Simulation summary

| compound | case | method | remark | ²⁹Si isotropic hyperfine coupling constant [MHz] | axial spin-dipolar term b of the ²⁹Si A-tensor (A∥ = a_iso + 2b) [MHz] |
|---|---|---|---|---|---|
| Si | substitutional Sb dopant adjacent to a vacancy, charge 0, spin 1/2, about Cs symmetry, nucleus: Si with 3 Si at 2.34 to 2.35 Å and 1 Sb at 2.59 Å, 6.02 Å from the atom with the most spin | PBEsol on HSE06 geometries | the ground state is unsure; the isotropic part lacks core polarization | -11.2 | -4.83 |